First-principles data

vanadium gallium nitride (V2GaN) (P6_3/mmc, no. 194) by r2SCAN meta-GGA => maximum local magnetic moment 0.81 Bohr magnetons, volume magnetization μ_0M 0.00 T, absolute spin polarisation at the Fermi level 0.00 %, min(E_non-FM) − E_FM -10 meV per magnetic atom
Hf8C4N3 (C2/m, no. 12) by r2SCAN meta-GGA => computed band gap E_g 0.00 eV
MnAs2Se4 (C2/m, no. 12) by r2SCAN+rVV10 => shear modulus G 13 GPa, Young's modulus 34 GPa
mercury beryllium sulfide (HgBeS2) (I-42d, no. 122), (110) surface by r2SCAN meta-GGA => E_surf 0.41 J/m2